Computed values

Q: What does DFT-r2SCAN give for rhombohedral ZnSc2Ga2O7 in R3m, No. 160?
A: The magnetization M is 0.00 μB/atom.

Q: What does DFT-r2SCAN give for cubic Ba2PdTl in Fm-3m, No. 225?
A: The magnetization M is 0.00 μB/atom.

Task: estimate the DFT-r2SCAN result for orthorhombic NaLiMoO4 in Pnma, No. 62.
Answer: magnetization M 0.00 μB/atom

Task: estimate the r2SCAN+rVV10 result for tetragonal ScAu2 in I4/mmm, No. 139.
Answer: magnetization M 0.00 μB/atom

Q: What does DFT-r2SCAN give for triclinic Ca5YPt2 in P-1, No. 2?
A: The magnetization M is 0.00 μB/atom.

Task: estimate the r2SCAN+U result for rhombohedral KBaFe2O6 in R-3m, No. 166.
Answer: magnetization M 0.40 μB/atom

Task: estimate the r2SCAN+U result for monoclinic K2Cr2O7 (bichromate of potash) in C2/c, No. 15.
Answer: magnetization M 0.00 μB/atom

Q: What does DFT-PBE give for tetragonal Cs4LiTiO4 in I-4, No. 82?
A: The magnetization M is 0.00 μB/atom.

Q: What does DFT-r2SCAN give for tetragonal Na4SiS4 (sodium tetrathiosilicate) in P-421c, No. 114?
A: The magnetization M is 0.00 μB/atom.

Q: What does DFT-r2SCAN give for MgZn2N2 in Pmma?
A: The magnetization M is 0.00 μB/atom.

Q: What does DFT-r2SCAN give for tetragonal SrAuSi in I-4m2, No. 119?
A: The magnetization M is 0.00 μB/atom.

Task: estimate the r2SCAN+rVV10 result for tetragonal Hf2Bi in I4/mmm, No. 139.
Answer: magnetization M 0.13 μB/atom

Q: What does DFT-r2SCAN give for rhombohedral Sr4CdRe2O12 in R-3, No. 148?
A: The magnetization M is 0.00 μB/atom.

Task: estimate the DFT-r2SCAN result for orthorhombic Ni12Sn3Te2 in Cmmm, No. 65.
Answer: magnetization M 0.00 μB/atom

Task: estimate the DFT-r2SCAN result for cubic Zr4Cu7Ga4 in P-43m, No. 215.
Answer: magnetization M 0.00 μB/atom

Q: What does DFT-r2SCAN give for Sr2Ca9O11 in P-1?
A: The magnetization M is 0.00 μB/atom.